DFT results

formula, space group, case, method, remark, strain perpendicular to the (001) plane [%]
HfNi2Si2, I4/mmm, +2% biaxial strain in the (001) plane, PBEsol, -, -2.095
MgFeO2, Pmmm, under biaxial strain of -0.5% in the (001) plane, PBE, -, 0.459
KAlTe2, I4/mcm, under biaxial strain of -1% in the (001) plane, PBEsol, -, 0.303
Y2O2Te, I4/mmm, -1% biaxial strain in the (001) plane, PBEsol, -, 0.651
Hf2ZrNbO8, P-4m2, +1.2% biaxial strain in the (001) plane, PBEsol, -, -0.514
RuNiAl4, I4/mmm, under biaxial strain of -0.5% in the (001) plane, PBEsol, -, 0.213
α-tungsten monoboride, -, under biaxial strain of -1.6% in the (001) plane, r2SCAN, -, 1.460
TiNbO4, I-4m2, under biaxial strain of -0.8% in the (001) plane, PBE, -, 1.266
palladium diarsenide, I4/mmm, under biaxial strain of +1.2% in the (001) plane, PBE+D3(BJ), -, -1.397
SrCaHf2O6, I-42m, -2.4% biaxial strain in the (001) plane, r2SCAN, -, 1.248
lithium zinc thiophosphate, I-4, under biaxial strain of -3% in the (001) plane, PBEsol, -, 3.848
lanthanum copper oxysulfide, P4/nmm, under biaxial strain of +1% in the (001) plane, PBEsol, -, -1.099
Ag5CuSn2, Pm, +2% biaxial strain in the (001) plane, PBE, doubtful, -1.995
L10 NiCu, -, under biaxial strain of -1.6% in the (001) plane, PBEsol, -, 2.120
ordered PbHf0.5Ti0.5O3, P4mm, under biaxial strain of +1.6% in the (001) plane, PBE, -, -2.754
ordered In0.5Ga0.5N, P-4m2, under biaxial strain of -3% in the (001) plane, PBE, -, 3.253
HfSnSi2O8, I-4m2, -1.2% biaxial strain in the (001) plane, PBE, -, 0.797
Pt2NCl, P42, under biaxial strain of +1% in the (001) plane, PBE, -, -0.632
ZrNbN2, I41/amd, under biaxial strain of +1% in the (001) plane, LDA, -, -0.359
In2CO, P4/mmm, -2% biaxial strain in the (001) plane, PBE, -, 1.583
MgZnO2, P4/mmm, +3% biaxial strain in the (001) plane, PBEsol, -, -2.372
ordered In0.5Al0.5Sb, I-42d, under biaxial strain of +1% in the (001) plane, PBEsol, -, -1.056
ordered Bi2S1.5Te1.5, R3m, under biaxial strain of +3% in the (001) plane, PBE+D3(BJ), -, -3.531
Pb2MgMoO6, I4/m, -3% biaxial strain in the (001) plane, PBE, -, 3.514